Simulation summary

an As vacancy near the Al2O3/In-terminated InAs(001) interface (8.2 Å into the InAs from interface 2, the lower cation-terminated (001) face of InAs against Al2O3, at a site bonded to 4 In) was studied in r2SCAN (remark: one site in one model; shallow levels aren't counted), where its lowest-energy charge state over the entire InAs bandgap equals 1 e. interstitial H close to the interface of HfO2 on the In-terminated (001) surface of InAs (1.8 Å into the InAs from interface 1, the upper cation-terminated (001) face of InAs against HfO2, bonded to 1 O at charge +1, bonded to 1 In at charge -1) was studied in r2SCAN (remark: one site in one model; shallow levels aren't counted; its depth differs with its charge), where its lowest-energy charge state over the entire InAs bandgap equals 1 e.